Calculated properties

When tricarbonyl(trimethylenemethane)ruthenium adsorbed on a full inhibitor layer of butanethiol (bound by BuSH → C4H9S* + ½ H2; 6.1 per nm²), less one molecule per cell, on bare W(110) slab (1.48 nm² surface unit cell) is calculated with r2SCAN+rVV10 (remark: the reference layer relaxed to a lower form), the nearest-neighbor distance from the molecule's O to inhibitor C is 3.08 Å, the height of the precursor's Ru relative to the undisturbed layer's topmost non-H atom is 1.9 Å and the Bader charge of the adsorbate is -0.01 e.